- Cl on O's site in amorphous In-Ga-Zn oxide (In:Ga:Zn = 1:3:2): HISS (remark: a learned potential made the glass; not checked against measurements) standard deviation over sites of the Fermi level, counted upwards from the conduction band minimum, at which the ion takes two electrons and parts into a neutral O vacancy and a distant ion (charge +1) 0.30 eV